[rev-vdW-DF2] litharge (lead(II) oxide), under biaxial strain of +0.75% in the (001) plane (remark: without LO-TO splitting): top zone-centre optical mode = 385 cm⁻¹